Computed values

## chalcopyrite SnCdAs₂, substitutional Te on the As site, 1 out of 20
SCAN+rVV10 results
remark: doubtful: it includes the strain energy of another functional's geometry
substitution energy: 0.1 eV

## GeSi₂ (No. 69), substitutional Ga on the Ge site (next to 2 Ge and 2 Si), 1 out of 12
GGA-PBEsol results
substitution energy: 0.3 eV

## cubic ScN, substitutional Pd on the Sc site, 1 out of 16
HSE06 hybrid DFT results
substitution energy: 6.9 eV

## ordered Hf₀.₇₅Zr₀.₂₅S₀.₂₅Se₁.₇₅ (No. 156), substitutional Bi on the Se site (site 7 of 7), 1 out of 21
r2SCAN+D3(BJ) results
substitution energy: 3.2 eV

## hafnium silicide (Hf₅Si₄) (No. 92), substitutional Sb on the Si site (site 1 of 2), 1 out of 16
PET-OMat-S (machine-learned potential) results
substitution energy: 1.4 eV

## magnesium zinc sulfide (MgZn₆S₇) (No. 160), substitutional As on the S site (site 7 of 7), 1 out of 21
r2SCAN+D4 results
substitution energy: 3.7 eV

## Ti-Nb-Al compound TiNb₂Al₂ (No. 127), substitutional Mo on the Ti site, 1 out of 6
r2SCAN meta-GGA results
substitution energy: 0.3 eV

## molybdenum gallium carbide (Mo₂Ga₂C) (No. 194), substitutional Ir on the Mo site, 1 out of 16
SG4 results
remark: doubtful: it includes the strain energy of another functional's geometry
substitution energy: 1.2 eV